Relaxed structures from a DFT study of the aqueous oxidation of the Si-Si bond of SiH(SiH3)F-SiH3 (a cluster model of silicon) by ClO⁻; 3 further explicit waters, multistep oxidation

They can include metastable forms and fragments. Learned potentials proposed many of the starting structures.

The reactants' complex (1 Cl, 1 F, 13 H, 4 O and 3 Si atoms, charge -1, singlet), relaxed in B3LYP-D4 in a continuum of water:
22
pbc="F F F"
F -3.023 1.731 -1.603
Si -1.801 0.6 -1.362
Si 0.081 1.645 -2.295
Si -1.806 0.296 0.965
O 1.78 -0.99 0.681
Cl 3.199 -1.736 0.111
O -0.041 -1.127 -1.159
O 2.4 1.439 1.598
O 0.681 -2.567 2.535
H -2.339 -0.54 -2.139
H 0.477 0.988 -3.569
H -0.202 3.078 -2.591
H 1.234 1.591 -1.361
H -2.904 1.072 1.607
H -1.987 -1.137 1.324
H -0.522 0.76 1.55
H -0.44 -2.005 -1.073
H 0.681 -1.083 -0.447
H 2.167 0.532 1.249
H 1.544 1.875 1.716
H 1.093 -1.978 1.842
H -0.273 -2.444 2.421

The products' complex (1 Cl, 1 F, 13 H, 4 O and 3 Si atoms, charge -1, singlet), relaxed in B3LYP-D4 in a continuum of water:
22
pbc="F F F"
F -2.626 1.49 -0.555
Si -1.393 0.556 0.01
Si -2.276 -1.613 0.133
Si -0.442 1.089 2.975
O -1.069 1.238 1.459
Cl 0.992 -1.337 0.875
O 2.585 1.324 0.091
O 1.251 -1.579 -2.225
O 2.221 0.959 -2.692
H -0.322 0.815 -0.966
H -2.155 -2.175 1.499
H -3.729 -1.564 -0.205
H -1.622 -2.511 -0.851
H -0.771 -0.232 3.557
H 1.021 1.302 2.967
H -1.077 2.15 3.796
H 2.49 1.274 -0.885
H 2.108 0.526 0.407
H 0.355 -1.731 -2.564
H 1.144 -1.555 -1.242
H 1.829 0.056 -2.598
H 1.486 1.518 -2.986

An intermediate (1 Cl, 1 F, 13 H, 4 O and 3 Si atoms, charge -1, singlet), relaxed in B3LYP-D4 in a continuum of water:
22
pbc="F F F"
F 0.039 -1.53 3.092
Si 0.049 -0.339 1.799
Si -2.235 0.1 2.134
Si 0.796 -1.964 0.272
O -1.395 0.865 -1.653
Cl -2.147 -0.656 -1.539
O 0.08 1.137 0.391
O 0.793 0.75 -3.143
O 2.389 1.383 -1.014
H 1.067 0.507 2.47
H -2.831 1.117 1.229
H -2.438 0.58 3.533
H -3.025 -1.156 2.002
H 2.071 -2.552 0.781
H -0.18 -3.088 0.199
H 1.055 -1.488 -1.11
H -0.556 1.023 -0.423
H 0.975 1.284 -0.015
H 0.948 -0.171 -3.398
H -0.069 0.738 -2.624
H 1.902 1.172 -1.853
H 2.712 2.289 -1.129

An intermediate (1 Cl, 1 F, 13 H, 4 O and 3 Si atoms, charge -1, singlet), relaxed in B3LYP-D4 in a continuum of water:
22
pbc="F F F"
F -1.814 -0.869 2.83
Si -0.682 -0.887 1.477
Si -2.214 -2.089 0.151
Si -0.741 1.476 1.44
O 0.617 -0.73 0.046
Cl 1.314 -2.209 -0.484
O 2.92 0.812 0.151
O 2.242 1.88 -2.384
O -0.249 0.553 -2.241
H 0.328 -1.645 2.261
H -1.853 -2.185 -1.289
H -2.404 -3.482 0.653
H -3.551 -1.432 0.225
H -0.309 2.004 2.766
H 0.084 2.152 0.405
H -2.152 1.916 1.24
H 2.082 0.294 0.208
H 2.847 1.48 0.85
H 1.358 1.457 -2.447
H 2.569 1.578 -1.508
H -0.41 -0.124 -2.914
H 0.018 0.051 -1.434

An intermediate (1 Cl, 1 F, 13 H, 4 O and 3 Si atoms, charge -1, singlet), relaxed in B3LYP-D4 in a continuum of water:
22
pbc="F F F"
F 2.003 -2.667 0.737
Si 1.249 -1.217 -0.069
Si -0.638 -1.594 1.293
Si 3.019 0.053 0.83
O -1.444 -0.054 -2.428
Cl -2.021 -1.641 -2.204
O 0.53 0.218 -1.002
O -2.837 1.757 -0.851
O -0.513 2.325 0.529
H 1.391 -1.915 -1.376
H -1.765 -0.638 1.102
H -1.196 -2.965 1.097
H -0.258 -1.513 2.736
H 2.878 1.529 0.657
H 4.325 -0.32 0.208
H 3.179 -0.191 2.294
H -0.543 0.024 -1.798
H 0.263 0.974 -0.431
H -2.432 1.116 -1.482
H -3.166 2.482 -1.404
H -1.398 2.19 0.112
H -0.625 2.047 1.45
